Relaxed structures from a DFT study of As on Ga's site near the interface of Al2O3 on cation-terminated In0.5Ga0.5As(001)

They can include metastable forms and reference structures, such as a clean host or a free molecule. Learned potentials proposed many of the starting structures, and made any amorphous part.

A periodic cell (Al58As49Ga27H2In28O98, charge -2), relaxed in HSE06:
262
Lattice="11.849 0 0 0 11.7451 0 0.4268 0.5867 31.418" pbc="T T T"
In 6.504 5.641 0.032
In 0.489 0.097 0.092
Ga 9.072 3.128 0.077
O 7.855 10.585 0.116
Ga 2.668 3.31 0.238
In 11.406 6.604 0.274
In 6.126 0.048 0.459
Ga 8.946 9.261 0.835
Ga 2.917 9.162 0.852
As 4.384 4.735 1.504
As 7.634 1.805 1.645
As 10.247 4.7 1.645
As 7.503 7.474 1.745
As 1.68 1.679 1.823
As 1.534 7.468 1.815
As 10.538 10.755 1.857
As 4.426 10.621 2.013
In 11.887 3.215 3.127
In 5.917 3.266 3.078
Ga 9.011 0.342 3.206
Ga 3.095 6.076 3.184
Ga 8.878 6.088 3.227
In 5.985 8.956 3.317
In 0.067 9.11 3.314
Ga 3.001 0.349 3.397
As 1.682 4.634 4.622
As 7.627 10.532 4.627
As 4.459 1.8 4.708
As 10.308 1.804 4.677
As 7.497 4.663 4.655
As 4.311 7.58 4.736
As 10.294 7.567 4.665
As 1.66 10.552 4.77
In 6.014 0.234 6.141
Ga 8.905 3.227 6.093
In 0.097 6.129 6.116
Ga 8.95 9.059 6.149
In 11.879 0.3 6.18
Ga 3.034 3.219 6.166
In 5.968 6.146 6.193
Ga 2.979 9.079 6.231
As 10.35 4.606 7.524
As 1.661 1.754 7.625
As 7.563 1.791 7.556
As 4.365 4.686 7.648
As 7.578 7.621 7.633
As 4.382 10.545 7.61
As 10.287 10.554 7.616
As 1.585 7.624 7.664
Ga 8.932 0.366 9.031
Ga 8.982 6.038 8.982
Ga 3.009 0.258 9.098
In 5.959 3.183 9.102
In 11.915 3.209 9.12
Ga 2.997 6.171 9.105
In 6.009 9.145 9.127
In 11.814 9.089 9.176
As 7.637 4.618 10.503
As 10.28 7.414 10.527
As 4.398 7.612 10.533
As 7.605 10.682 10.453
As 4.366 1.737 10.573
As 10.367 1.702 10.575
As 1.636 4.716 10.573
As 1.603 10.57 10.585
As 8.352 8.436 11.715
In 6.265 6.332 11.918
In 6.075 0.333 11.997
Ga 8.996 3.192 12.006
Ga 3.043 3.269 12.015
Ga 2.989 9.046 11.961
In 11.929 6.141 12.14
In 11.845 11.942 12.192
As 4.451 10.49 13.338
As 4.502 4.766 13.357
As 10.117 10.406 13.416
As 1.68 1.789 13.465
As 7.646 1.805 13.519
As 10.369 4.602 13.581
As 1.645 7.687 13.571
As 7.61 7.317 13.955
Ga 3.116 12.005 14.741
Ga 9.117 0.304 14.893
In 5.974 3.27 14.928
Ga 3.11 6.136 14.87
In 6.044 9.161 14.929
In 11.731 9.113 14.994
In 11.991 3.19 15.09
Ga 9.102 5.932 15.257
As 1.621 10.708 16.212
As 4.547 1.512 16.297
As 7.524 10.791 16.328
As 1.829 4.712 16.448
As 4.504 7.597 16.374
As 10.397 1.645 16.544
As 7.628 4.457 16.62
As 10.466 7.446 16.711
Ga 2.9 9.064 17.419
Ga 8.784 9.085 17.501
Ga 3.107 2.918 17.612
In 6.419 6.449 17.757
In 0.449 0.517 17.993
Ga 8.88 2.831 18.063
In 6.122 0.409 18.233
In 0.533 6.181 18.24
O 1.572 7.988 18.2
O 7.396 8.146 18.39
O 1.663 2.14 18.591
O 7.877 1.472 18.964
O 4.365 3.335 18.956
H 9.643 3.702 19.108
O 2.826 10.035 19.112
O 8.782 10.13 19.148
O 3.405 6.016 19.533
O 4.401 0.7 19.606
Al 1.388 8.975 19.615
Al 7.238 9.285 19.744
O 5.743 10.217 19.699
O 0.755 4.649 19.758
Al 4.621 4.843 19.788
O 6.098 5.846 19.784
O 11.548 9.355 19.874
O 11.676 11.778 19.929
Al 1.199 2.983 20.061
Al 10.228 10.639 20.124
Al 4.08 10.788 20.139
O 11.858 6.998 20.522
Al 4.423 2.255 20.563
Al 8.059 1.476 20.761
O 11.529 2.511 20.838
O 6.322 2.214 20.918
Al 3.144 6.822 21.002
O 2.331 8.338 20.974
O 9.625 0.5 21.128
O 2.642 2.947 21.091
Al 0.509 5.534 21.241
O 7.249 8.209 21.198
Al 6.244 6.716 21.345
O 4.805 4.034 21.38
Al 11.062 8.362 21.364
O 9.65 9.57 21.45
O 8.615 3.099 21.52
Al 11.478 0.836 21.596
O 3.24 10.645 21.815
Al 10.347 3.289 21.941
Al 6.758 3.696 21.91
O 7.399 11.941 21.939
O 2.173 5.672 22.006
O 4.601 6.938 21.992
O 4.352 1.227 22.175
O 11.008 4.918 22.226
O 1.289 0.935 22.388
Al 3.12 4.091 22.429
O 6.983 5.447 22.351
O 9.935 7.405 22.483
Al 8.536 8.564 22.494
O 0.396 9.064 22.548
Al 2.212 9.272 22.479
Al 6.034 1.111 22.597
Al 9.042 11.487 22.797
Al 2.922 12.14 22.808
O 10.925 11.458 23.031
O 11.051 2.359 23.278
O 6.576 2.708 23.362
Al 10.33 6.032 23.476
O 1.653 3.753 23.609
O 2.932 8.115 23.64
O 4.199 4.768 23.695
O 8.586 9.969 23.673
Al 1.064 2.074 23.779
Al 3.846 6.57 23.784
O 7.636 7.695 23.838
Al 11.86 10.241 23.824
O 8.898 1.152 23.956
Al 7.342 5.989 24.029
O 1.835 10.338 24.089
O 9.004 5.186 24.245
O 6.216 0.472 24.376
O 2.838 1.298 24.357
O 11.79 6.364 24.443
Al 7.392 1.772 24.58
Al 1.223 5.112 24.718
O 5.295 6.817 24.749
Al 10.351 1.694 24.908
Al 8.206 8.948 25.092
Al 2.435 8.98 25.098
O 12.129 1.466 25.236
Al 5.074 4.702 25.242
O 6.839 4.811 25.242
O 2.662 5.945 25.248
O 11.061 9.567 25.239
O 6.381 9.56 25.399
O 9.507 7.582 25.557
Al 8.568 4.152 25.719
Al 11.432 7.776 25.701
O 10.267 3.369 25.806
Al 3.732 1.493 25.876
Al 5.423 8.172 25.893
Al 6.119 11.246 25.856
O 7.872 2.526 26.038
O 4.65 3.066 25.963
O 1.276 8.316 26.213
O 3.756 8.771 26.222
O 9.787 0.514 26.294
O 1.062 4.318 26.305
O 4.62 11.842 26.539
O 8.622 9.715 26.681
Al 10.317 10.518 26.689
Al 0.78 1.059 26.835
O 4.552 5.387 26.907
Al 2.644 5.121 27.007
O 2.431 1.505 27.116
Al 11.457 3.67 27.095
O 11.164 6.578 27.053
Al 9.402 6.668 27.055
O 6.59 7.489 27.085
O 12.136 11.187 27.058
O 6.987 12.066 27.213
O 8.731 5.07 27.254
Al 8.49 1.313 27.376
Al 2.63 8.104 27.595
Al 4.87 3.69 27.728
O 11.585 2.071 27.872
O 1.945 6.463 27.978
Al 7.653 8.859 28.022
Al 5.613 6.356 28.131
O 3.122 3.829 28.199
O 10.853 9.467 28.2
Al 5.443 12.143 28.347
Al 12.136 6.213 28.446
O 4.186 7.576 28.411
O 6.084 9.716 28.439
O 4.932 2.121 28.462
O 8.729 2.702 28.516
O 6.264 4.646 28.477
O 8.883 7.486 28.46
Al 0.405 10.411 28.602
Al 8 4.254 28.72
O 11.774 4.502 28.683
O 1.998 9.538 28.677
Al 3.103 1.976 28.755
O 9.268 12.101 28.848
O 3.741 11.92 29.133
Al 10.653 1.366 29.245
Al 10.011 8.492 29.446
Al 5.218 8.578 29.425
O 8.473 9.542 29.482
O 6.197 7.127 29.75
O 11.47 7.206 29.67
O 11.806 11.749 29.722
Al 3.058 10.492 29.754
Al 8.085 11.189 29.775
O 6.528 12.05 29.826
O 1.726 2.127 29.898
Al 0.649 3.531 30.018
O 8.312 4.769 30.435
O 10.896 2.673 30.546
O 4.201 9.393 30.575
H 4.119 3.225 30.674
O 1.501 4.644 31.054
O 10.428 8.784 31.174
O 2.166 10.786 31.233

A periodic cell (Al58As49Ga27H2In28O98, charge -2), relaxed in HSE06:
262
Lattice="11.849 0 0 0 11.7451 0 0.4268 0.5867 31.418" pbc="T T T"
In 6.519 5.652 0.033
In 0.509 0.098 0.1
Ga 9.088 3.137 0.075
O 7.889 10.604 0.116
Ga 2.689 3.314 0.228
In 11.429 6.622 0.27
In 6.152 0.061 0.461
Ga 8.982 9.28 0.83
Ga 2.94 9.168 0.857
As 4.407 4.737 1.502
As 7.661 1.816 1.649
As 10.279 4.71 1.638
As 7.547 7.488 1.73
As 1.713 1.686 1.82
As 1.56 7.473 1.82
As 10.572 10.761 1.869
As 4.454 10.629 2.011
In 0.076 3.231 3.123
In 5.946 3.279 3.08
Ga 9.046 0.357 3.207
Ga 3.129 6.082 3.184
Ga 8.922 6.109 3.221
In 6.035 8.972 3.3
In 0.107 9.119 3.329
Ga 3.032 0.36 3.397
As 1.713 4.648 4.629
As 7.534 4.689 4.638
As 7.661 10.553 4.627
As 4.49 1.809 4.711
As 10.351 1.814 4.669
As 4.375 7.586 4.711
As 10.336 7.577 4.683
As 1.706 10.562 4.781
In 6.062 0.264 6.149
Ga 8.951 3.259 6.062
Ga 8.988 9.085 6.15
In 11.908 0.304 6.183
Ga 3.065 3.227 6.169
In 0.155 6.155 6.151
In 6.011 6.156 6.193
Ga 3.063 9.082 6.207
As 7.605 1.852 7.536
As 10.375 4.62 7.519
As 1.693 1.756 7.628
As 4.416 4.685 7.646
As 7.627 7.624 7.638
As 4.45 10.549 7.618
As 10.324 10.556 7.631
As 1.7 7.648 7.651
Ga 8.961 0.401 8.992
Ga 9.029 6.042 9.009
Ga 3.051 0.257 9.095
In 6.012 3.215 9.121
In 11.942 3.228 9.114
Ga 3.071 6.173 9.11
In 6.025 9.096 9.139
In 11.855 9.051 9.155
As 7.499 10.837 10.399
As 10.4 7.382 10.465
As 10.359 1.734 10.564
As 4.397 1.751 10.561
As 1.69 4.713 10.565
As 7.614 4.702 10.558
As 4.482 7.571 10.615
As 1.648 10.545 10.551
As 9.3 9.557 11.51
Ga 9.003 3.238 12.007
Ga 3.062 3.26 11.989
Ga 3.021 9.048 11.966
In 11.915 0.248 12.09
In 5.998 0.355 12.08
In 11.923 6.083 12.101
In 6.202 6.25 12.184
As 4.429 10.469 13.394
As 1.692 1.823 13.466
As 7.623 1.837 13.518
As 4.456 4.715 13.458
As 1.635 7.651 13.536
As 10.334 4.624 13.596
As 7.919 7.681 13.562
As 10.289 10.623 13.6
In 6.09 9.039 14.834
Ga 3.071 11.994 14.751
Ga 3.064 6.142 14.916
Ga 8.974 0.367 15
In 5.946 3.221 15.004
In 11.731 8.974 15.042
In 11.948 3.203 15.081
Ga 8.859 6.01 15.103
As 1.565 10.684 16.201
As 4.5 1.47 16.329
As 7.439 10.738 16.33
As 4.502 7.594 16.365
As 1.782 4.706 16.47
As 10.371 1.665 16.568
As 7.597 4.467 16.625
As 10.359 7.384 16.685
Ga 2.881 9.057 17.401
Ga 8.764 9.084 17.506
Ga 3.078 2.912 17.623
In 6.391 6.444 17.773
In 0.42 0.503 17.996
Ga 8.841 2.843 18.079
In 0.466 6.186 18.241
O 1.544 7.976 18.18
In 6.096 0.381 18.251
O 7.376 8.139 18.401
O 1.636 2.122 18.596
O 7.849 1.458 18.966
O 4.342 3.321 18.962
H 9.583 3.718 19.137
O 2.814 10.018 19.101
O 8.763 10.127 19.149
O 3.402 6.01 19.529
O 4.376 0.687 19.616
Al 1.373 8.964 19.6
O 5.727 10.211 19.709
O 0.733 4.636 19.751
Al 4.608 4.83 19.791
O 6.088 5.829 19.796
Al 7.223 9.277 19.753
O 11.535 9.345 19.869
O 11.66 11.767 19.934
Al 1.177 2.973 20.063
Al 10.211 10.63 20.126
Al 4.059 10.774 20.141
O 11.825 6.979 20.5
Al 4.401 2.242 20.57
Al 8.038 1.465 20.764
O 11.507 2.5 20.84
O 6.301 2.204 20.924
Al 3.13 6.81 20.998
O 2.308 8.321 20.964
O 9.606 0.489 21.129
O 2.621 2.938 21.094
Al 0.49 5.522 21.233
O 7.233 8.2 21.206
O 4.785 4.023 21.385
Al 6.229 6.706 21.352
Al 11.046 8.349 21.356
O 9.635 9.553 21.442
O 8.597 3.087 21.528
Al 11.462 0.826 21.599
O 3.219 10.63 21.81
Al 10.329 3.28 21.946
Al 6.741 3.687 21.916
O 7.381 11.933 21.946
O 2.153 5.662 21.997
O 4.585 6.93 21.993
O 4.334 1.211 22.183
O 10.994 4.909 22.227
O 1.275 0.926 22.391
Al 3.104 4.084 22.429
O 6.967 5.438 22.36
O 9.925 7.394 22.483
Al 8.526 8.554 22.497
O 0.379 9.049 22.544
Al 2.194 9.256 22.472
Al 6.016 1.103 22.606
Al 9.027 11.484 22.802
Al 2.903 12.121 22.816
O 10.911 11.448 23.027
O 11.039 2.353 23.282
O 6.557 2.701 23.369
Al 10.321 6.024 23.48
O 1.643 3.747 23.612
O 2.918 8.105 23.636
O 4.185 4.762 23.697
O 8.581 9.961 23.672
Al 1.053 2.068 23.781
Al 3.839 6.565 23.787
O 7.632 7.688 23.843
Al 11.846 10.23 23.818
O 8.888 1.147 23.959
Al 7.33 5.983 24.036
O 1.824 10.33 24.08
O 8.994 5.18 24.25
O 6.207 0.466 24.382
O 2.827 1.284 24.363
O 11.782 6.358 24.444
Al 7.382 1.768 24.584
Al 1.216 5.107 24.721
O 5.292 6.814 24.746
Al 10.341 1.692 24.914
Al 8.203 8.943 25.095
Al 2.428 8.975 25.094
O 12.121 1.464 25.239
Al 5.066 4.688 25.241
O 6.829 4.803 25.247
O 2.655 5.943 25.249
O 11.056 9.562 25.239
O 6.379 9.555 25.4
O 9.504 7.577 25.56
Al 8.561 4.149 25.725
Al 11.427 7.771 25.703
O 10.262 3.367 25.814
Al 3.729 1.482 25.878
Al 5.42 8.167 25.893
Al 6.119 11.24 25.863
O 7.869 2.522 26.038
O 4.645 3.056 25.965
O 1.271 8.313 26.213
O 3.751 8.765 26.216
O 9.784 0.511 26.295
O 1.059 4.312 26.308
O 4.62 11.834 26.545
O 8.621 9.713 26.683
Al 10.316 10.516 26.689
Al 0.779 1.055 26.835
O 4.548 5.38 26.905
Al 2.642 5.116 27.009
O 2.43 1.496 27.12
Al 11.456 3.665 27.099
O 11.161 6.572 27.055
Al 9.398 6.665 27.059
O 6.59 7.485 27.084
O 12.136 11.183 27.058
O 6.989 12.062 27.217
O 8.723 5.07 27.258
Al 8.49 1.314 27.382
Al 2.629 8.1 27.593
Al 4.867 3.685 27.73
O 11.587 2.066 27.875
O 1.944 6.46 27.978
Al 7.654 8.859 28.025
Al 5.611 6.353 28.13
O 3.119 3.822 28.199
O 10.854 9.464 28.196
Al 12.135 6.209 28.447
O 4.187 7.573 28.408
O 6.083 9.716 28.435
Al 5.448 12.137 28.353
O 4.934 2.116 28.464
O 8.706 2.702 28.519
O 6.256 4.646 28.483
O 8.884 7.487 28.463
Al 0.408 10.405 28.601
Al 7.992 4.256 28.726
O 11.777 4.498 28.686
O 2.001 9.533 28.679
Al 3.106 1.967 28.755
O 9.282 12.105 28.85
O 3.746 11.914 29.137
Al 10.675 1.352 29.255
Al 10.016 8.493 29.445
Al 5.22 8.576 29.423
O 8.474 9.543 29.485
O 6.2 7.128 29.748
O 11.469 7.201 29.67
O 11.822 11.74 29.728
Al 3.062 10.487 29.758
Al 8.1 11.194 29.778
O 6.538 12.045 29.831
O 1.733 2.123 29.902
Al 0.66 3.531 30.021
O 8.32 4.776 30.436
O 10.908 2.671 30.546
O 4.208 9.389 30.575
H 4.139 3.236 30.66
O 1.519 4.644 31.049
O 10.463 8.81 31.161
O 2.181 10.785 31.241

A periodic cell (Al58As49Ga27H2In28O98, charge +2), relaxed in HSE06:
262
Lattice="11.849 0 0 0 11.7451 0 0.4268 0.5867 31.418" pbc="T T T"
In 0.485 0.114 0.041
In 6.507 5.626 0.01
Ga 9.088 3.139 0.079
O 7.866 10.587 0.128
Ga 2.647 3.308 0.22
In 11.431 6.597 0.267
In 6.143 0.052 0.459
Ga 2.909 9.163 0.825
Ga 8.966 9.268 0.83
As 4.392 4.729 1.518
As 7.65 1.81 1.655
As 10.261 4.707 1.657
As 7.524 7.454 1.743
As 1.68 1.665 1.822
As 1.544 7.471 1.825
As 10.556 10.778 1.867
As 4.428 10.616 1.997
In 0.05 3.216 3.101
In 5.933 3.261 3.063
Ga 9.031 0.369 3.201
Ga 3.11 6.082 3.167
Ga 8.887 6.067 3.228
In 5.995 8.951 3.266
In 0.088 9.122 3.295
Ga 3.019 0.342 3.376
As 1.694 4.629 4.617
As 7.64 10.533 4.599
As 4.476 1.794 4.708
As 10.321 1.841 4.713
As 7.527 4.617 4.693
As 4.337 7.587 4.733
As 10.308 7.573 4.656
As 1.697 10.542 4.788
In 6.054 0.237 6.092
In 11.911 0.319 6.131
Ga 3.046 3.211 6.132
In 0.105 6.125 6.071
In 5.971 6.118 6.14
Ga 8.965 9.073 6.089
Ga 8.933 3.227 6.182
Ga 3.034 9.074 6.225
As 1.684 1.749 7.62
As 7.591 1.702 7.644
As 4.39 4.662 7.632
As 10.356 4.703 7.613
As 1.634 7.58 7.641
As 7.585 7.623 7.583
As 10.322 10.545 7.581
As 4.454 10.561 7.629
Ga 8.928 6.145 9.022
Ga 3.063 0.277 9.059
Ga 9.035 0.279 9.062
In 5.99 3.19 9.076
In 11.928 3.209 9.074
Ga 3.016 6.114 9.069
In 5.972 9.013 9.075
In 11.917 9.124 9.053
As 7.635 4.668 10.508
As 4.383 7.558 10.546
As 1.683 10.542 10.518
As 4.419 1.719 10.559
As 10.354 1.731 10.569
As 1.645 4.691 10.56
As 10.344 7.594 10.587
As 7.592 10.53 10.561
In 11.974 0.265 11.996
Ga 3.029 3.208 11.985
Ga 8.99 3.23 12.004
In 6.05 6.126 11.953
Ga 2.99 9.023 11.959
As 8.947 9.058 12.033
In 6.017 0.311 12.091
In 11.971 6.113 12.145
As 4.499 4.626 13.42
As 4.355 10.493 13.357
As 1.643 1.791 13.497
As 7.631 1.819 13.492
As 7.595 7.611 13.537
As 10.348 10.475 13.486
As 10.336 4.649 13.555
As 1.678 7.643 13.568
Ga 3.178 6.118 14.835
Ga 3.025 11.96 14.793
Ga 8.941 0.289 14.907
In 5.935 9.197 14.941
In 5.966 3.175 15.042
In 11.833 3.129 15.091
Ga 9.083 6.123 15.107
In 11.759 8.883 15.125
As 2.013 4.427 16.212
As 1.554 10.622 16.233
As 4.59 1.331 16.322
As 7.469 10.749 16.331
As 4.484 7.543 16.394
As 10.388 1.492 16.534
As 7.659 4.557 16.5
As 10.395 7.388 16.758
Ga 2.881 9.043 17.54
Ga 8.791 9.092 17.496
Ga 3.185 2.701 17.657
In 6.461 6.46 17.788
Ga 8.897 2.801 18.009
In 0.502 0.401 18.104
O 1.512 7.855 18.207
In 1.62 5.794 18.259
In 6.15 0.363 18.352
O 7.382 8.184 18.397
O 1.641 2.122 18.598
O 7.869 1.51 18.947
O 4.346 3.374 18.942
H 9.679 3.717 18.984
O 3.103 10.057 18.988
O 8.766 10.181 19.106
O 3.354 6.027 19.537
O 4.398 0.767 19.608
O 5.859 10.364 19.719
O 0.805 4.66 19.803
Al 4.622 4.844 19.818
O 6.052 5.887 19.774
Al 0.935 8.405 19.752
Al 7.278 9.322 19.773
O 11.307 9.288 19.843
O 11.672 11.739 19.992
Al 1.2 2.955 20.105
Al 4.121 10.831 20.141
Al 10.156 10.693 20.15
Al 4.437 2.275 20.623
O 11.909 7.108 20.672
Al 8.045 1.514 20.778
O 11.501 2.533 20.812
O 6.324 2.268 20.913
O 2.311 8.37 20.881
O 9.604 0.546 21.117
O 2.65 2.948 21.103
Al 3.144 6.874 21.065
O 7.218 8.235 21.203
Al 0.493 5.56 21.283
O 4.776 4.062 21.391
Al 6.247 6.733 21.361
O 8.611 3.141 21.507
Al 10.91 8.447 21.469
O 9.517 9.672 21.5
Al 11.449 0.877 21.658
O 3.254 10.662 21.784
Al 10.336 3.319 21.944
Al 6.796 3.71 21.946
O 7.38 11.969 21.937
O 2.173 5.687 21.992
O 4.61 6.95 21.975
O 4.357 1.228 22.194
O 10.96 4.967 22.209
O 1.286 0.955 22.387
O 6.971 5.467 22.361
Al 2.184 9.313 22.409
Al 3.103 4.103 22.456
O 9.848 7.453 22.503
O 0.356 9.149 22.501
Al 8.436 8.618 22.556
Al 6.028 1.109 22.653
Al 9.011 11.496 22.815
Al 2.912 12.131 22.821
O 10.89 11.482 23.045
O 11.052 2.347 23.238
O 6.571 2.716 23.381
Al 10.277 6.074 23.501
O 1.624 3.784 23.599
O 2.891 8.115 23.567
O 4.184 4.776 23.712
O 8.536 10.007 23.73
Al 1.082 2.087 23.796
Al 3.817 6.578 23.846
Al 11.861 10.292 23.838
O 8.878 1.19 23.95
O 7.589 7.725 23.871
O 1.847 10.368 24.039
Al 7.271 6.023 24.068
O 8.959 5.214 24.247
O 6.209 0.483 24.401
O 2.827 1.319 24.357
O 11.768 6.393 24.418
Al 7.381 1.787 24.622
Al 1.197 5.142 24.728
O 5.306 6.835 24.739
Al 10.341 1.702 24.903
Al 2.431 8.99 25.047
Al 8.186 8.967 25.142
O 12.118 1.475 25.23
Al 5.067 4.645 25.25
O 2.642 5.982 25.241
O 11.054 9.59 25.23
O 6.819 4.799 25.253
O 6.376 9.573 25.434
O 9.498 7.593 25.552
Al 8.563 4.165 25.715
Al 11.425 7.806 25.699
O 10.268 3.387 25.771
Al 3.713 1.48 25.892
Al 5.423 8.179 25.909
Al 6.103 11.252 25.881
O 4.648 3.036 25.975
O 7.868 2.543 26.078
O 1.275 8.34 26.174
O 3.748 8.777 26.17
O 9.773 0.525 26.282
O 1.058 4.337 26.303
O 4.6 11.836 26.559
O 8.626 9.72 26.721
Al 10.311 10.533 26.704
Al 0.756 1.077 26.843
O 4.548 5.372 26.895
Al 2.64 5.13 27.019
O 11.168 6.598 27.041
O 2.412 1.509 27.127
Al 11.441 3.694 27.085
Al 9.403 6.674 27.055
O 6.611 7.482 27.08
O 12.111 11.205 27.057
O 6.968 12.083 27.226
O 8.753 5.063 27.256
Al 8.487 1.3 27.379
Al 2.624 8.128 27.558
Al 4.869 3.686 27.739
O 11.573 2.101 27.871
O 1.946 6.488 27.966
Al 5.625 6.345 28.11
Al 7.668 8.845 28.052
O 3.118 3.836 28.207
O 10.855 9.47 28.213
Al 12.138 6.234 28.435
O 4.2 7.594 28.353
Al 5.433 12.155 28.366
O 4.925 2.128 28.491
O 8.827 2.688 28.542
O 6.288 4.63 28.458
O 8.895 7.475 28.474
O 6.11 9.71 28.47
Al 0.389 10.441 28.608
Al 8.029 4.235 28.714
O 11.772 4.524 28.677
O 1.987 9.556 28.654
Al 3.096 1.979 28.758
O 9.246 12.073 28.832
Al 10.571 1.434 29.22
O 3.734 11.929 29.15
Al 5.209 8.568 29.416
Al 10.027 8.488 29.459
O 8.481 9.514 29.53
O 6.169 7.102 29.75
O 11.475 7.205 29.678
Al 3.047 10.489 29.737
O 11.77 11.797 29.71
Al 8.076 11.165 29.777
O 6.529 12.051 29.842
O 1.736 2.156 29.923
Al 0.64 3.553 30.008
O 8.312 4.753 30.441
O 10.893 2.7 30.561
O 4.18 9.377 30.563
H 4.143 3.267 30.687
O 1.481 4.658 31.073
O 10.457 8.784 31.196
O 2.149 10.783 31.222
